At the r2SCAN meta-GGA level, the Ta-Ru compound Ta8Ru [I4/mmm] shows a net magnetic moment of 0.00 μB per atom.
At the r2SCAN meta-GGA level, Ba16Zr3Ti12ReO48 [R3m] shows a shear modulus of 88 GPa and a Young's modulus of 217 GPa.